Calculated properties

r2SCAN predicts that NdNiGe3 (space group Cmmm) has a bulk resistivity at room temperature of 31.1 μΩ cm.